{"compound": "RuO2", "space_group": "#12", "method": "BEEF-vdW", "density of states within about 0.4 eV of the Fermi energy [states/eV per atom]": 0.665}
{"compound": "LaRhAl11", "space_group": "P-1", "system": "neutral Al vacancy (next to 12 Al, 1 La and 1 Rh), 26-atom cell", "method": "PBEsol", "density of states within about 0.4 eV of the Fermi energy [states/eV per atom]": 0.416}
{"compound": "body-centered cubic Au", "method": "HSE06", "density of states within about 0.4 eV of the Fermi energy [states/eV per atom]": 0.232}
{"compound": "Ta3Ru4Cu", "space_group": "#47", "system": "neutral vacancy on the tantalum sublattice (14-fold site), 32-site supercell", "method": "r²SCAN+rVV10", "density of states within about 0.4 eV of the Fermi energy [states/eV per atom]": 0.489}